Within DFT-HSE06, WMoAs4Te4 [Pmma] is found to have a calculated band gap of 1.04 eV.
Within DFT-r2SCAN, triclinic Pb₂Si₂₃O₄₇(O₂) [P1, No. 1] is found to have a calculated band gap of 4.15 eV.
Within DFT-HSE06, Ba2InO3Cl [P4/nmm] is found to have a calculated band gap of 3.48 eV.
Rb4InHf3SbO12 [P3m1] was studied in G0W0 with spin-orbit coupling, where its calculated band gap equals 5.41 eV.
lead-tin yellow type I (Pb₂SnO₄) [P4₂/mbc, No. 135] was studied in r2SCANh, where its calculated band gap equals 3.36 eV.
orthorhombic Hf₆NTe₂ [P2₁2₁2, No. 18] was studied in DFT-r2SCAN, where its calculated band gap equals 0.00 eV.
Within DFT-HSE06, monoclinic KCa₂Ta₃O₁₀ [P2₁/c, No. 14] is found to have a calculated band gap of 4.26 eV.
Within r2SCANh, cubic RaZn₇Sc₁₆O₃₂ [P-43m, No. 215] is found to have a calculated band gap of 4.90 eV.
Within DFT-HSE06, trigonal HgZn₃Si₂₁P₃ [P-31m, No. 162] is found to have a calculated band gap of 0.83 eV.
Within DFT-HSE06, monoclinic Sr₂SiAs₂TeO₁₂ [C2/m, No. 12] is found to have a calculated band gap of 5.16 eV.
trigonal ZnAl₂P₂S [P3m1, No. 156] was studied in DFT-r2SCAN, where its calculated band gap equals 1.62 eV.
orthorhombic Mg₂ZnTe₃O₁₂ [Pbcn, No. 60] was studied in DFT-HSE06, where its calculated band gap equals 3.78 eV.